Within r²SCAN, YLuSi2O7 (C2) is found to have a hole mass (harmonic mean over directions) of 2.548 m_e.
Li3NbTe2S2 (Cmm2) was studied in PBE (remark: doubtful), where its hole mass (harmonic mean over directions) equals 1.213 m_e.
Within GLLB-SC, a freestanding sheet of ordered PtSe0.5S0.5Te is found to have a hole mass (harmonic mean over directions) of 0.862 m_e.
ScLaBiFeO6 (R3) was studied in AM05+U (remark: not the ground state), where its hole mass (harmonic mean over directions) equals 1.821 m_e and its largest spin moment on one atom equals 4.256 μB.
Mg2TiGeO6 (R3) was studied in PBE (remark: doubtful), where its hole mass (harmonic mean over directions) equals 3.992 m_e.
Sn3ZnO4 (Pmm2) was studied in PBEsol, where its hole mass (harmonic mean over directions) equals 0.561 m_e.
In2GaAlO6 (R3) was studied in mBJ, where its hole mass (harmonic mean over directions) equals 2.148 m_e.
Within r²SCAN, a freestanding sheet of ordered GeS0.5Se0.5 (P21/m) (4-layer) (remark: doubtful) is found to have a hole mass (harmonic mean over directions) of 0.753 m_e.
Within PBEsol, ScInO3 (R-3) is found to have a hole mass (harmonic mean over directions) of 1.800 m_e, a shear modulus (Hill average) of 72.29 GPa, a Young's modulus (Hill average) of 190.8 GPa, an elastic constant C11 of 300.7 GPa, an elastic constant C12 of 156.6 GPa and an elastic constant C13 of 116.7 GPa.
PI3 (R-3) was studied in LDA, where its hole mass (harmonic mean over directions) equals 1.006 m_e, its shear modulus (Hill average) equals 16.85 GPa, its Young's modulus (Hill average) equals 42.50 GPa, its elastic constant C11 equals 59.89 GPa, its elastic constant C12 equals 16.45 GPa and its elastic constant C13 equals 17.00 GPa.
Ca2ZrTiO6 (Fm-3m) was studied in r²SCAN (remark: doubtful), where its hole mass (harmonic mean over directions) equals 1.241 m_e.
HgZnSnSe4 (I-4) was studied in GLLB-SC, where its hole mass (harmonic mean over directions) equals 0.261 m_e.
Cd9Zn2HgS12 (Cm) was studied in r2SCAN+D4, where its hole mass (harmonic mean over directions) equals 0.403 m_e.
CsScMoWO8 (P3m1) was studied in r²SCAN (remark: doubtful), where its hole mass (harmonic mean over directions) equals 3.382 m_e.
ordered In0.2Ga0.4Al0.4As0.2P0.8 (Cm) was studied in WC, where its hole mass (harmonic mean over directions) equals 0.221 m_e.
Within LDA, ordered In0.5Ga0.5As0.125P0.875 (Pm) is found to have a hole mass (harmonic mean over directions) of 0.131 m_e.